Calculated properties

Task: estimate the PET-MAD, in a cluster expansion on structures that the potential relaxed and DFT didn't result for Hf3Zr3TcSb2 in P-62m (pair: Hf Zr) (remark: or higher).
Answer: temperature of full disorder by a learned potential's cluster expansion 4000 K

Task: estimate the PET-MAD, in a cluster expansion on structures that the potential relaxed and DFT didn't result for orthorhombic Ba$_{2}$BiSb$_{2}$ in Immm (pair: Bi Sb) (remark: or higher).
Answer: temperature of full disorder by a learned potential's cluster expansion 4000 K

Task: estimate the PET-MAD, in a cluster expansion on structures that the potential relaxed and DFT didn't result for orthorhombic SrMg$_{4}$Zn in Cmcm (pair: Mg Zn) (remark: or higher, for two elements that lie mostly apart).
Answer: temperature of full disorder by a learned potential's cluster expansion 4000 K

Task: estimate the PET-MAD, in a cluster expansion on structures that the potential relaxed and DFT didn't result for monoclinic Nb$_{2}$W$_{2}$Al$_{11}$ in C2/m (pair: Nb W) (remark: or higher).
Answer: temperature of full disorder by a learned potential's cluster expansion 4000 K

Q: What does PET-OMATPES, in a cluster expansion on structures that the potential relaxed and DFT didn't give for hexagonal YNi$_{3}$Be$_{2}$ in P6/mmm (pair: Be Ni) (remark: or higher)?
A: The temperature of full disorder by a learned potential's cluster expansion is 4000 K.

Task: estimate the PET-MAD, in a cluster expansion on structures that the potential relaxed and DFT didn't result for trigonal TaRh$_{2}$B$_{2}$ in P3$_{1}$ (remark: or higher).
Answer: temperature of full disorder by a learned potential's cluster expansion 4000 K

Task: estimate the PET-MAD, in a cluster expansion on structures that the potential relaxed and DFT didn't result for LiYCu2P2 in P-3m1 (pair: Cu Li) (remark: or higher).
Answer: temperature of full disorder by a learned potential's cluster expansion 4000 K

Task: estimate the PET-OMATPES, in a cluster expansion on structures that the potential relaxed and DFT didn't result for hexagonal Ni$_{2}$AlSi in P6$_{3}$/mmc (pair: Al Si) (remark: or higher).
Answer: temperature of full disorder by a learned potential's cluster expansion 4000 K